DFT results

rev-vdW-DF2 gives an ordered monolayer of the sulfonic acid C18H38O3S (R-SO3H → RSO3* + H*, R = octadecyl, H* on a surface anion) on uncovered (110) surface of SnO2 with the rutile structure (grafting density 2.33 molecules/nm², 1 per simulation cell) (remark: this kind of calculation missed its lab check; sensitive to the slab's thickness) a d_SAM (top uncoated-surface atom to top adsorbate atom, excl. H) of 11.6 Å.

rev-vdW-DF2 gives an ordered monolayer of the carboxylic acid C12H24O2 (R-COOH → RCOO* + ½ H2, R = undecyl) on bare Ni(111) (5.5 molecules per nm², 2 per cell) (remark: this kind of calculation missed its lab check) a d_SAM (top uncoated-surface atom to top adsorbate atom, excl. H) of 15.6 Å.

rev-vdW-DF2 predicts that an ordered monolayer of the thiol C4H10S (R-SH → RS* + ½ H2, R = butyl) on clean ZrN(100) (grafting density 3.82 molecules/nm², 2 per simulation cell) (remark: this kind of calculation missed its lab check) has a d_SAM (top uncoated-surface atom to top adsorbate atom, excl. H) of 5.3 Å.

rev-vdW-DF2 predicts that an ordered monolayer of the thiol C2H6S (R-SH → RS* + ½ H2, R = ethyl) on bare Al(111) surface (grafting density 3.63 molecules/nm², 1 per simulation cell) (remark: this kind of calculation missed its lab check) has a d_SAM (top uncoated-surface atom to top adsorbate atom, excl. H) of 3.8 Å.